* Si diffusion along the Σ5 (001) twist grain boundary in bcc Mo: RPBE (remark: the same calculation in r2SCAN missed its lab check) segregation energy referenced to the solute's lowest-energy site in bulk Mo (negative values favor segregation) -0.87 eV